{"formula": "triclinic Ag4Al3GaSe8", "sg": "P1", "xc": "MS-B86bl", "remark": "doubtful: it includes the strain energy of another functional's geometry", "E_mix (ref. AgAlSe2 and AgGaSe2, both Pna21) [meV/atom]": 0.751}